First-principles data

We ran DFT (PBEsol) on O5 Sr2 Y2 (P4/mmm) (remark: doubtful) and found that its harmonic average of the effective mass of holes over crystal directions is 1.255 mₑ.

We ran RPA@r2SCAN on Nb1 S1 Te3 Zr1 (P3m1) and found that its formation energy per atom is -0.8 eV per atom.